monoclinic HfO2 (P21/c), Mg on Hf's site next to Nb on Hf's site, charge 0, spin 1/2, about C1 symmetry, nucleus: Nb with 7 O at 1.84 to 2.31 Å, part of the defect, 4.24 Å from the atom with the most spin by HSE06 hybrid DFT (remark: transition-metal guests' couplings missed their lab check; this charge is never the stable one) -> isotropic HFCC of niobium-93 0.20 MHz, dipolar ⁹³Nb hyperfine coupling T (A∥ = A_iso + 2T) 0.15 MHz